Simulation summary

Within DFT-PBEsol, the band of the Ru-C stretch of CH bonded to two C and Ru (one mode per cell) at the reacting site before the step O-Ru(C5H5)* + H2O + H2O → O-Ru(OH)* + CpH + H2O (earlier: RuCp2 binds at O-H and loses Cp as CpH) on α-cristobalite SiO2(101) with 4.9 single silanols per nm² (1.6 nm² cell) (remark: not checked against measurements; less sure, as it couples to atoms that were held) is found to have an infrared intensity per cell for polarization perpendicular to the surface of 0.1 km/mol.